Computed values

[DFT (r2SCAN)] Ga2Se2Te (I41md), Pt replacing Ga, 1/16 substitution: net spin magnetic moment per cell = 1 Bohr magnetons, maximum spin magnetic moment on a single atom = 0.332 Bohr magnetons
[r2SCAN+D3(BJ)] SrAg2GaS4 (I-42m), (100) surface, 6.7 Å film: vacuum work function = 6.3 eV
[DFT (r2SCAN)] Y3RhGe3 (yttrium rhodium germanide) (P-1), In replacing Ge (next to 1 Ge, 3 Rh and 5 Y), 1/12 substitution: a-axis length = 4.281 Å, b-axis length = 5.746 Å, unit-cell edge length c = 13.38 Å, average distance from the impurity site to the 9 nearest atoms = 2.974 Å, volume change per atom = 1.421 %
[N12] HfGe (hafnium germanide) (Fm-3m), Al replacing Ge, 1/16 substitution: DOS within ~0.4 eV of EF = 0.294 states/eV per atom
[HSE12] Ti2Rh3 intermetallic (I4/mmm), (001) surface plane, 7.5 Å thick film (remark: doubtful: it includes the strain energy of another functional's geometry): E_surf = 1.8 J m-2
[hybrid DFT (HSE06)] Ta4Rh5 intermetallic, (100)-oriented film, slab thickness ca. 8 Å, Miller indices {110} referred to the underlying cubic lattice: DOS within ~0.2 eV of EF = 0.636 states/eV per atom
[hybrid DFT (HSE06)] CsRbTlSb (cesium rubidium thallium antimonide) (Imm2): atomic volume = 45 A^3/atom
[HISS+SOC] RuSbAs (P21/c), (100) surface, 10.8 Å film: vacuum work function = 4.6 eV